{"compound": "gaseous PHCl", "system": "name: chlorohydridophosphorus", "method": "binary-encounter-Bethe (BEB) theory on Hartree-Fock orbitals with an ωB97M-V threshold", "remark": "not checked against measurements", "electron-impact TICS at 70 eV [Å²]": 7.11, "electron-impact TICS at 100 eV [Å²]": 6.69, "electron-impact TICS at 200 eV [Å²]": 5.03, "electron-impact TICS at 500 eV [Å²]": 2.82, "electron-impact TICS at 1000 eV [Å²]": 1.68}
{"compound": "gaseous ScCl2I", "system": "name: dichloroiodoscandium", "method": "binary-encounter-Bethe (BEB) theory on Hartree-Fock orbitals with an ωB97M-V threshold", "remark": "not checked against measurements; Hartree-Fock's electronic state may differ from DFT's", "electron-impact TICS at 70 eV [Å²]": 14.2, "electron-impact TICS at 100 eV [Å²]": 13.4, "electron-impact TICS at 200 eV [Å²]": 10.1, "electron-impact TICS at 500 eV [Å²]": 5.76, "electron-impact TICS at 1000 eV [Å²]": 3.45}
{"compound": "gaseous LaCl2(NHMe)", "system": "name: dichloro(methylamido)lanthanum", "method": "binary-encounter-Bethe (BEB) theory on Hartree-Fock orbitals with an ωB97M-V threshold", "remark": "not checked against measurements; Hartree-Fock's electronic state may differ from DFT's", "electron-impact TICS at 70 eV [Å²]": 16.6, "electron-impact TICS at 100 eV [Å²]": 16.0, "electron-impact TICS at 200 eV [Å²]": 12.5, "electron-impact TICS at 500 eV [Å²]": 7.22, "electron-impact TICS at 1000 eV [Å²]": 4.34}
{"compound": "gaseous Nb(SiH3)Cl4", "system": "name: tetrachloro(silyl)niobium", "method": "binary-encounter-Bethe (BEB) theory on Hartree-Fock orbitals with an ωB97M-V threshold", "remark": "not checked against measurements; Hartree-Fock's electronic state may differ from DFT's", "electron-impact TICS at 70 eV [Å²]": 19.8, "electron-impact TICS at 100 eV [Å²]": 19.0, "electron-impact TICS at 200 eV [Å²]": 14.8, "electron-impact TICS at 500 eV [Å²]": 8.50, "electron-impact TICS at 1000 eV [Å²]": 5.11}